Simulation summary

GGA-PBEsol run on molybdenum triboride (R-3m) finished: volume = 8.4 Å³/atom
optB88-vdW run on CrIrTe (Cmcm) finished: volume = 20.8 Å³/atom